| Formula | Symmetry | System | Theory | Remark | Result |
|---|---|---|---|---|---|
| w-aluminum nitride | - | S_N–C_N, Cs geometry, charge q = +1 | r²SCAN | - | mean separation of the defect's carbon atom from 3 neighbouring aluminum atoms 1.932 angstrom; net integrated spin magnetization 1 Bohr magnetons |
| zinc-blende AlAs | F-43m | C on As's site next to a vacancy of As, charge +2, Cs symmetry | RPBE at r2SCAN's lattice | the structure may be metastable in r2SCAN | C–Al separation averaged over 3 neighbours of the defect's carbon atom (64-site supercell, single-k-point sampling) 1.996 angstrom |